Simulation summary

InMe3 adsorbed on amorphous SiO2 with 4.1 OH per nm², molecular adsorption, coverage 0.69 nm⁻² | r2SCAN+rVV10 (remark: this method missed its lab check; one small patch, and a learned potential made the glass; the surface is metastable, as it has a lower form) | Ead (negative values indicate attraction to the surface) -0.85 eV